Calculated properties

With r2SCAN meta-GGA, we obtain for hexagonal Pt3 Sn2 Sr1 [P6/mmm] a spectral reflectance R(λ) at 450 nm of 44 %, a spectral reflectance R(λ) at 550 nm of 49 %, a spectral reflectance R(λ) at 633 nm of 60 % and a spectral reflectance R(λ) at 650 nm of 60 %.

With r2SCAN meta-GGA, we obtain for orthorhombic Ca1 Cu1 Mg1 [Cmcm] a spectral reflectance R(λ) at 450 nm of 71 %, a spectral reflectance R(λ) at 550 nm of 75 %, a spectral reflectance R(λ) at 633 nm of 77 % and a spectral reflectance R(λ) at 650 nm of 77 %.